Fe$_2$Cd$_3$As$_3$P$_7$ (R3m) by DFT-PBE => energy of formation 0.1 eV per atom
Sn$_2$Cu$_3$Ag$_2$Pd (Pm) by PET-OMat-S (machine-learned potential) => energy of formation -0.1 eV per atom
AlGa$_2$N$_3$ (P3m1), P3m1 order with 17% unlike pairs by optB88-vdW (remark: doubtful: it includes the strain energy of another functional's geometry) => energy of formation -1.1 eV per atom
Sc$_4$YN$_5$ (Immm) by PET-OMat-S (machine-learned potential) => energy of formation -1.9 eV per atom